DFT results

## CaLaIr (space group I4mm)
WC results
remark: doubtful: it includes the strain energy of another functional's geometry
formation energy: -0.4 eV per atom

## K2GaH5 (space group P4/mmm)
DFT-HSE06 results
remark: doubtful: it includes the strain energy of another functional's geometry
formation energy: -0.1 eV per atom

## CuPt (space group Pmma)
TM results
remark: doubtful: it includes the strain energy of another functional's geometry
formation energy: -0.1 eV per atom

## ordered Cd0.5Hg0.25Zn0.25S (space group P3m1)
rMS-RPBEl results
formation energy: -0.4 eV per atom

## SrAlF6 (space group Fm-3m)
DFT-HSE06 results
formation energy: -3.1 eV per atom

## Hf2SnN MAX phase (space group P63/mmc)
TM results
formation energy: -1.2 eV per atom

## ordered AgAuSe0.25S0.75 (space group Cm)
optB86b-vdW results
remark: doubtful: it includes the strain energy of another functional's geometry
formation energy: 0.0 eV per atom

## RaSrBr4 (space group R-3m)
DFT-r2SCAN results
formation energy: -2.6 eV per atom